Computed values

r²SCAN run on MgCd3Zn2O6 (magnesium cadmium zinc oxide) in Pm, lanthanum at the magnesium position, 1 in 4 finished: substitution energy = -2.0 eV
HSE06 run on ordered MgS0.6Te0.4 in Immm finished: formation energy from the elements = -1.3 eV atom⁻¹
r²SCAN run on MgAgSb in I-4c2, Te substituting for Sb, 1 in 8 finished: DOS within ~0.4 eV of EF = 0.153 states/eV per atom
LDA run on Ti-Nb-Ru compound TiNb2Ru3 in P4/mmm, (110) surface, 10.7 Å film finished: E_vac − EF = 4.6 eV
BEEF-vdW run on Ir2NiGe4 in C2/m, (110) surface, 10.1 Å film finished: E_vac − EF = 4.9 eV
PBEsol+SOC run on NaMn3O6 (sodium manganese oxide) in C2/m, (010) surface, 4.2 Å film (remark: doubtful: it includes the strain energy of another functional's geometry) finished: γ_surf = 1.4 J/m^2
r2SCAN+D3(BJ) run on Cd2SnBr6 (cadmium tin bromide) in C2/m, 2D slab, 1 layer finished: theoretical smallest direct gap = 3.310 eV
HSE06 run on ordered Ga0.8Al0.2P0.8Sb0.2(010) surface in Cm, 5.9 Å film finished: E_vac − E_CBM = 4.8 eV
HSE03 run on V-Mo-Cr compound V8Mo4Cr in C2/m, (100) surface, 8.5 Å film (remark: doubtful: it includes the strain energy of another functional's geometry) finished: γ_surf = 3.2 J/m^2
r²SCAN run on rhombohedral lanthanum aluminium oxide, tantalum at the lanthanum position, 1 in 8 finished: substitution energy = 7.4 eV
MS1 run on LaOs2GaCuC in P4mm finished: DOS within ~0.4 eV of EF = 0.444 states/eV per atom
PBEsol+D3(BJ) run on rocksalt indium monoarsenide(110) surface in Fm-3m, 12.0 Å film finished: DOS within ~0.2 eV of EF = 0.556 states/eV per atom